{"formula": "a-SiO2 (4.1 OH/nm²)", "case": "reaction O-H* + SiMe(OMe)3 → O-SiMe(OMe)2* + MeOH (first ligand exchange), cell area 1.45 nm²", "xc": "HSE06-D3(BJ)//r2SCAN+rVV10", "remark": "one patch of a glass that a learned potential made", "calculated thin-slab E_g including surface states prior to reaction [eV]": 7.32, "vacuum-referenced highest occupied level of the unreacted slab [eV]": -9.10, "E_LUMO − E_vac of the slab before reaction [eV]": -1.78, "calculated band gap E_g of the thin slab with surface states at the transition-state geometry [eV]": 6.26, "calculated thin-slab band gap including surface states after the reaction and removal of any gaseous product [eV]": 6.80, "vacuum-referenced highest occupied level of the reacted slab once any volatile product has desorbed [eV]": -8.23}
{"formula": "H-terminated Si(100)-(2×1) (one H per dimer atom)", "case": "etch step (*Si)2(*SiH)SiBr + HCl(g) → (*Si)2SiBrCl + *SiH2 (HCl breaking the Si-Si dimer bond), cell area 1.18 nm²", "xc": "HSE06-D3(BJ)//r2SCAN+rVV10", "remark": "its k-points omit Γ, so the gap may be too wide", "calculated E_g of the thin slab before reaction, surface states included [eV]": 2.10, "vacuum-aligned HOMO level of the starting slab [eV]": -5.72, "vacuum-aligned LUMO level of the starting slab [eV]": -3.61, "calculated thin-slab band gap including surface states after the reaction step and removal of any gaseous product [eV]": 2.16, "E_HOMO of the reacted slab (E_vac = 0, any gas product removed) [eV]": -5.69, "E_LUMO of the reacted slab (E_vac = 0, any gas product removed) [eV]": -3.53}